Computed values

formula	symmetry	case	experiment	functional	remark	result
GeSb₂Se₂Te₂	#160	neutral Ge on the Se site (next to 3 Sb), 28-atom cell	-	rev-vdW-DF2	-	avg. 1NN radial relaxation around the defect (+ outward, − inward) -0.160 angstrom; maximum host-atom displacement 0.329 angstrom
Ga₄TeSe₂S	#156	Sb substituting for Te, 1 in 4	-	PET-OMat-S+D3(BJ) (machine-learned potential)	-	substitution energy 1.05 eV
Li₃AgH₄F₈	#166	-	-	SevenNet-l3i5 (machine-learned potential)	-	C44 5.86 GPa; highest Γ-point phonon frequency of the simulation cell 1597 cm^-1; mixing energy relative to AgHF₂ and LiHF₂ in the R3̄m structure 25.59 meV atom⁻¹
dibismuth triselenide(0 1 0) surface	#62	4.1 Å film	-	HSE06@PBE	-	EA 4.28 eV
Ge₅C	#156	neutral C vacancy defect, 24-atom cell	-	GFN1-xTB (tight binding)	-	DOS within ~0.4 eV of E_F 0.276 states/eV per atom
InGaPAs(112̄0) surface	#156	4.1 Å film	-	DFT (PBE)	-	ionization energy 5.56 eV
Sr₄MoRuO₈	#65	-	-	DFT (PBE)	-	volume 14.1 A^3/atom
HfZrSi₂O₈	#82	Ge substituting for Si (site 1 of 2), 1 in 4	-	vdW-DF	doubtful: it includes the strain energy of another functional's geometry	substitution energy 3.60 eV
MoOs(112̄0) surface	#187	6.9 Å film	-	DFT (PBE)	-	DOS within ~0.2 eV of E_F 1.004 states/eV per atom
Hg₂STe	#160	I substituting for Te, 1 in 7	-	DFT (PBEsol)	-	unit-cell parameter a 4.402 angstrom; c lattice constant 21.66 angstrom; average distance from the impurity site to the 4 nearest atoms 3.050 angstrom; ΔV/V (per-atom volumes) 1.196 %
monoclinic aluminum orthoniobate(1 0 0) surface	-	5.8 Å film	-	revPBE	doubtful: it includes the strain energy of another functional's geometry	surface energy per unit area 0.53 J/m²
In₂Ga₂AlP₂As₃	#8	-	-	DFT (r2SCAN)	-	directional harmonic mean hole mass ⟨1/m_h*⟩⁻¹ 0.177 m₀; mixing energy relative to In₄AlP₂As₃ and Ga₄AlP₂As₃ in the Cm structure 13.18 meV atom⁻¹
titanium(IV) oxide(0 0 1) surface	#62	18.0 Å film	TiO2 (phase not stated): electron affinity 3.9 eV	TPSS	-	EA 3.80 eV
NbHfTe₄	#187	As substituting for Te (next to 3 Nb), 6.25% As	-	rev-vdW-DF2	-	DOS within ~0.4 eV of E_F 0.517 states/eV per atom
In₄Ga₂Se₃S₃	#8	-	-	r2SCAN+D3(BJ)	-	directional harmonic mean hole mass ⟨1/m_h*⟩⁻¹ 0.395 m₀
Na3TaNb2O9	Amm2	-	-	DFT (PBEsol)	-	theoretical band gap 2.05 eV
In₂SeS	#6	two-dimensional structure, 1 layer	-	r2SCAN+D3(BJ)	-	enthalpy of formation -0.65 eV per atom
Ni₃Sn	#59	neutral Ni vacancy defect (site 1 of 2), 32-atom cell, Sn-rich	-	PET-OMAD-S (machine-learned potential)	-	defect formation energy 0.56 eV
Cd2ZnSe3	I-4m2	(100) surface, 6.4 Å film	-	PBE+D3(BJ)	-	EA 3.95 eV
Ge3Sn	P-3m1	(10-10) surface, 3.6 Å film, hydrogen-capped	-	PBE+D3(BJ)	-	ionization energy 4.83 eV
Fe3Co2	Fmmm	(010) surface, 3.9 Å film	-	DFT (PBEsol)	doubtful	DOS within ~0.2 eV of E_F 1.016 states/eV per atom
Sn₂TiO₄	#135	Bi substituting for Ti, 1 in 4	-	revTPSS	doubtful	net magnetic moment of the simulation cell (spin only) 0.352 μ_B; largest local spin magnetic moment μ_spin 0.034 μ_B
Pd2Zn	Pnma	(010) surface, 8.4 Å film	-	DFT (PBE)	-	surface energy per unit area 1.31 J/m²
WMo₃S₆Se₂	#156	neutral W on the Mo site (site 2 of 3), 36-atom cell	-	PBE0@PBE	-	theoretical largest energy gap near the Fermi level 1.613 eV; theoretical E_gap (HOMO-LUMO) 1.613 eV
Cr₂Ti₂HfZrN₆	#5	-	-	DFT (PBEsol)	doubtful: it includes the strain energy of another functional's geometry	enthalpy of formation -1.45 eV per atom
CdZn₃S₂Se₂	#156	-	-	revPBE	-	average electron effective mass 0.12 m₀
Si₃GeSn₂	#156	neutral Sn vacancy defect (site 2 of 2), 24-atom cell	-	vdW-DF-cx	-	DOS within ~0.4 eV of E_F 0.276 states/eV per atom
TaMoS4	P-6m2	neutral Ta-on-Mo antisite, 24-atom cell, from the pure elements	-	PBE+D3(BJ)	-	defect formation energy -0.54 eV
InAl₂N₃	#156	neutral N vacancy defect (site 1 of 6), 36-atom cell	-	PBE0	-	theoretical largest energy gap near the Fermi level 2.213 eV; theoretical E_gap (HOMO-LUMO) 0.000 eV
Si₄GeC₃	#215	-	-	DFT (PBEsol)	-	shear modulus (VRH average) 107.6 GPa; E_Hill 264.2 GPa; mixing energy relative to SiGe and SiC in the F4̄3m structure 389.2 meV atom⁻¹; Poisson's ratio (Hill) 0.228; estimated Vickers hardness (empirical correlation) 16.24 GPa; longitudinal sound velocity v_l (polycrystalline) 9.159 km s⁻¹
Bi₄Sb₂S₉	-	two-dimensional structure	-	LAK	doubtful: it includes the strain energy of another functional's geometry	enthalpy of formation -0.30 eV per atom
Ti₃Co₂NiSi₃(1 1 0) surface	#38	3.5 Å film	-	DFT (PBE)	-	DOS within ~0.2 eV of E_F 0.828 states/eV per atom